thermal ALD recipe for CoSi2 that doses cobalt 2,4-pentanedionate (Co(acac)3), SiCl4 and H2 in that order onto the Si-terminated CoSi2(111) substrate, doses: 10 Pa for 2 s then 100 Pa for 10 s then 100 Pa for 10 s, with 5 s purges, acac: acetylacetonate
functional: a mean-field microkinetic model on r²SCAN+rVV10//rev-vdW-DF2 (worse than guessing on published processes)
remark: this model missed its lab check; growth from the precursor alone may be false; the model has no sink for the precursor's carbon, so any that stays limits growth; no growth of CoSi2, with solid SiO2 favoured; that may be false, as this functional puts deposition too far uphill
net Co growth per cycle (100 °C): 0.00 atoms/nm²
net Si growth per cycle (100 °C): 0.00 atoms/nm²

thermally driven ALD of CoSi by successive exposure of the mixed cobalt/silicon-terminated CoSi(100) surface to Co(tmeda)Cl2, SiH4 and H2, doses: 10 Pa for 2 s then 100 Pa for 10 s then 100 Pa for 10 s, with 5 s purges, tmeda: tetramethylethylenediamine
functional: a mean-field microkinetic model on r²SCAN+rVV10//rev-vdW-DF2 (worse than guessing on published processes)
remark: this model missed its lab check; growth from the precursor alone may be false; the precursor already loosens a ligand as it lands; the model has no sink for the precursor's carbon, so any that stays limits growth; some by-products' volatility is assumed; the slab's lower magnetic state isn't used; no growth of CoSi; that may be false, as this functional puts deposition too far uphill
net Co growth per cycle (100 °C): 0.065 atoms/nm²
net Si growth per cycle (100 °C): 0.13 atoms/nm²